Computed values

- ordered ZnSe0.5S0.5 (space group P-4m2): PBE+D3(BJ) lowest zone-center optical phonon frequency (negative if imaginary) 75.25 cm⁻¹
- ordered Ta0.75Nb0.25W0.25Mo0.75 (space group Cmm2): PET-OMAD-S (machine-learned potential) lowest zone-center optical phonon frequency (negative if imaginary) 38.87 cm⁻¹
- epsilon-FeSi, at 4 GPa: PET-OMAD-S (machine-learned potential) lowest zone-center optical phonon frequency (negative if imaginary) 202.9 cm⁻¹
- ilmenite-type LiTaO3: GGA-PBE lowest zone-center optical phonon frequency (negative if imaginary) 115.7 cm⁻¹